Computed values

[r²SCAN] Fe7Sc3B2 [R-3m]: volume per atom = 12.7 Å³ per atom
[r²SCAN] Ni9TaSb2 [P4/mmm]: enthalpy of formation = -0.17 eV atom⁻¹
[diffusion Monte Carlo on cohesion (with LDA's fixed nodes, against r2SCAN)] SrAl2Se4 [Cccm]: ΔE_coh (DMC − DFT) = 0.00 eV atom⁻¹
[r²SCAN] ScKO2(10-14) surface [R-3m]: ionization energy = 4.13 eV
[PBEsol+DMFT at 600 K with a fixed double counting] rhombohedral Cr2Se3 [R-3]: relative DMFT spectral weight of the magnetic ions at the poorer gap edge (taken as 0 for no gap or a gap set by a wide band) = 0.00 %
[r2SCAN+rVV10] CoLa2CaO6 [R-3]: density = 6.22 g/cm^3, ΔE vs. competing phases = 9 meV/atom, cohesive energy = 6.19 eV atom⁻¹
[r2SCAN+rVV10] Rb2SiCl6 [Fm-3m]: volume per atom = 25.6 Å³ per atom
[r²SCAN] krutaite (CuSe2): shear modulus G = 29 GPa, elastic modulus (E) = 77 GPa